Calculated properties

Formula & Symmetry & Theory & Result \\
\hline
Ca1 Sc2 Se4 & P2/m, No. 10 & r²SCAN+rVV10 & effective hole mass along a direction 2° from the a axis 0.27 mₑ; hole eff. mass (b direction) 0.64 mₑ; hole eff. mass (2° from ab-plane normal) 1.7 mₑ \\
CsHgAsCl6 & P312 & r²SCAN+rVV10 & ab-plane hole mass 26 mₑ; mh* along c 6.6 mₑ \\
Ac1 Al1 O8 P2 & C2/m, No. 12 & r2SCAN & hole eff. mass (b direction) 1.1 mₑ; a-axis hole mass mh,a 2.4 mₑ \\
BaCuSb & I41md & r²SCAN+rVV10 & ab-plane hole mass 1.1 mₑ; mh* along c 0.22 mₑ \\
As3 In2 K3 & Cmce, No. 64 & r²SCAN+rVV10 & hole eff. mass (b direction) 2.6 mₑ; a-axis hole mass mh,a 3.2 mₑ; mh* along c 4.9 mₑ \\
Cs1 F6 Mo1 Pb1 & Imma, No. 74 & r²SCAN+U & a-axis hole mass mh,a 4.5 mₑ; mh* along c 5.9 mₑ; hole eff. mass (b direction) 7.8 mₑ \\
Cr1 K1 P2 S5 Se2 & C2, No. 5 & r²SCAN+rVV10 & hole effective mass mh* at 7° to the [101] axis 1.9 mₑ; hole effective mass at 22° from the c axis 2.4 mₑ; hole eff. mass (b direction) 31 mₑ \\
Ca1 O12 Pd2 Sr7 & R32, No. 155 & r2SCAN & ab-plane hole mass 2.3 mₑ; mh* along c 1.7 mₑ \\
Pr1 Sc1 Te4 Tl2 & P2/m, No. 10 & r²SCAN+rVV10 & hole eff. mass (2° from ab-plane normal) 0.15 mₑ; hole effective mass perpendicular to that direction 0.25 mₑ \\
C16H11N4O3Re & P-1, No. 2 & r²SCAN+rVV10 & effective hole mass along a direction 17° from the a axis 20 mₑ; hole effective mass mh* at 6° to the [1−11] axis 37 mₑ \\
P3 Rb2 & Fmmm, No. 69 & r²SCAN+rVV10 & hole eff. mass (b direction) 0.52 mₑ; a-axis hole mass mh,a 1.1 mₑ; mh* along c 1.5 mₑ \\
Mg1 Sb2 Te4 & R-3m, No. 166 & r²SCAN+rVV10 & ab-plane hole mass 0.46 mₑ; mh* along c 0.41 mₑ \\